Simulation summary

formula	functional	remark	gate threshold voltage shift [V]	thickness added by the inserted layer [angstrom]	E_form per cation w.r.t. crystalline oxide [eV]
a-SiO2/a-HfO2 heterostructure with a ternary oxide interlayer of 75 cation% Ce and 25 cation% Nd	r2SCAN	a learned potential made the glass	-0.556	2.93	0.296
a-SiO2/a-HfO2 heterostructure with a ternary oxide interlayer of 75 cation% In and 25 cation% Lu	r2SCAN	a learned potential made the glass	-0.205	2.39	0.345
a-SiO2/a-HfO2 heterostructure with a ternary oxide interlayer of 75 cation% Y and 25 cation% Ca	r2SCAN	a learned potential made the glass	-0.576	2.41	-0.171
a-SiO2/a-HfO2 heterostructure with a ternary oxide interlayer of 50 cation% Ca and 50 cation% V	r2SCAN	a learned potential made the glass	-0.454	2.82	-0.613
a-SiO2/a-HfO2 heterostructure with a ternary oxide interlayer of 75 cation% Nb and 25 cation% Y	r2SCAN	a learned potential made the glass	-0.268	3.16	-0.033
amorphous SiO2/HfO2 with an oxide layer of 75% Gd and 25% Ti	r2SCAN	a learned potential made the glass	-0.466	2.58	-0.124
amorphous SiO2/HfO2 with an oxide layer of 75% U and 25% Ac	r2SCAN	a learned potential made the glass	-0.412	3.92	-0.005
amorphous SiO2/HfO2 with an oxide layer of 75% Sc and 25% Ga	r2SCAN	a learned potential made the glass	-0.206	2.12	0.262